First-principles data

pristine W(110), F atom (bonded to W of the surface) of reacted hexafluorobutadiene (split into 3 × F (on W) and C4F3 (on W)), adsorbed at an areal density of 0.88/nm² | PBEsol ΔSCF on r2SCAN+rVV10 geometries (remark: not checked against measurements; other products may be lower) | E_B(F 1s) plus adsorbate-free surface work function, minus E_B of F bonded to C in gaseous C4F6 (F–C 1.31 Å): -6.00 eV
AlSb (F-43m), antimony vacancies, +1 charge state, excluding phonon scattering by free carriers | PBEsol (partly with r2SCAN force constants) + T-matrix and Boltzmann transport (remark: the same calculation in r2SCAN missed its lab check on dopants that give free carriers; the defect's scattering is probably a little low; a lower structure may have been missed; this charge state may not be the stable one; rough, as an atom is too loosely held to be harmonic) | phononic thermal conductivity at 300 K with 1 × 10¹⁷ defects per cubic centimeter: 40.3 W m⁻¹ K⁻¹ | lattice thermal conductivity (LTC) with 1 × 10^18 defects/cm^3 at T = 300 K: 37.2 W m⁻¹ K⁻¹ | lattice thermal conductivity (LTC) with 1 × 10^19 defects/cm^3 at T = 300 K: 25.2 W m⁻¹ K⁻¹ | κ_L at 300 K with 1 × 10²⁰ defects/cm³: 10.4 W m⁻¹ K⁻¹